Zr4GaN2S [P-6m2]
functional: LDA
volume: 14.9 Å³/atom

Zn5S2Se2Te [R3m]
functional: HISS
volume: 22.5 Å³/atom

LaPdZnGe2 [I-4m2], -1% biaxial strain in the (110) plane
functional: PBEsol
volume: 18.6 Å³/atom

ordered Sn₀.₄Si₀.₁Ge₀.₅ [R3m], at 0.5 GPa
functional: PBEsol
volume: 26.9 Å³/atom